Calculated properties

* Pt12SnY3 (P4/mmm, No. 123): DFT-r2SCAN mean ε2 over 800–2500 nm (interband only, no Drude term) 31
* Fe2O7PV (Cm, No. 8): r2SCAN+U calculated min. direct gap 1.30 eV
* InNi2Pt (I4/mmm, No. 139): DFT-r2SCAN density of states at the Fermi energy including spin-orbit interaction 0.77 per eV per atom
* B6Ta2V (P6/mmm, No. 191): DFT-r2SCAN (remark: metallic, and in good metals electrons carry most of the heat) B/G ratio 1.29, longitudinal sound velocity 7.55 km/s, shear sound velocity 4.66 km/s, average speed of sound 5.14 km/s, θ_Debye 745 K, minimum lattice thermal conductivity κ_min 2.2 W/m·K